* zinc blende gallium arsenide in F-43m, Co_Ga: r²SCAN with HSE06 band edges (remark: a further charge may be stable; this method missed its lab check) highest stable charge 0.00 e, lowest stable charge -1 e